crystal	system	method	remark	initial-state Ga 2p XPS shift produced by the defect at a single atomic site 3.2 Å from its center [eV]	initial-state N 1s XPS shift produced by the defect at a single atomic site 3.5 Å from its center [eV]	initial-state Si 2p XPS shift produced by the defect at a single atomic site 3.8 Å from its center [eV]	initial-state O 1s XPS shift produced by the defect at a single atomic site 3.9 Å from its center [eV]	initial-state Si 2p XPS shift produced by the defect at a single atomic site 3.9 Å from its center [eV]
GaN capped with SiO2 on its polar surfaces	O vacancy (charge +2; 2.7 Å into the amorphous SiO2 from the interface at the N face (000-1) of GaN; nearest its centre are O at 1.7 Å, Si at 1.9 Å and O at 2.4 Å) in a stack	PBEsol on HSE06 geometries	atoms' shifts narrowly missed their lab check; one small model of the interface	1.03	0.74	1.59	3.02	1.48